Simulation summary

We ran r2SCAN+U on NdMn3V4O12 (R-3) and found that its ρ is 5.62 g/cm3.
We ran r2SCAN on BiGaO3 (P4mm) and found that its ρ is 8.46 g/cm3.
We ran r2SCAN+rVV10 on Ag<sub>2</sub>HgGeTe<sub>2</sub>Se<sub>2</sub> (#42) and found that its ρ is 6.49 g/cm3.
We ran r2SCAN on PdPt<sub>5</sub>Cu<sub>4</sub> (#123) and found that its ρ is 16.1 g/cm3.